Calculations on the initial uptake of HfCl4 after the inhibitor (dimethylamino)trimethylsilane (100 Pa; a layer with a one-molecule gap in each cell wherever it stays) on hydrogen-terminated silicon (100) (2×1, one hydrogen per dimer atom) compared to amorphous SiO2 with 4.1 OH groups per square nanometer (precursor partial pressure 10 Pa) with transition-state theory on optB88-vdW//r²SCAN+rVV10 (no better than guessing on published processes) (remark: r2SCAN+rVV10 missed its lab check on sticking probabilities; first steps on ideal surfaces, not a film's selectivity; one patch of a glass that a learned potential made; the limits are for a further step that takes 1 s or no time; the slab has a lower form; this approach missed its lab check on selectivity; uptake on SiO2 may be too high) yield a lower limit on log10 of the uptake rate on H-terminated Si normalized to that on SiO2 at 150 °C of -18.6, a lower limit on log10 of the uptake rate on H-terminated Si normalized to that on SiO2 at 250 °C of -15.2, an upper limit of the log10 uptake rate ratio, H-terminated Si vs. SiO2, at 150 °C of -11.9 and an upper limit of the log10 uptake rate ratio, H-terminated Si vs. SiO2, at 250 °C of -9.8.